According to r2SCAN on HSE06 geometries, B<sub>Al</sub>–V<sub>N</sub> in AlN (aluminum nitride) (charge 0, spin 1/2, about Cs symmetry, nucleus: Al with 4 N at 1.88 to 1.94 Å, 3.01 Å from the atom with the most spin) (remark: the isotropic part lacks core polarization) has a ²⁷Al Fermi contact coupling A<sub>iso</sub> of 16.8 MHz and a b(²⁷Al) = (A<sub>∥</sub> − A<sub>iso</sub>)/2 of 0.85 MHz.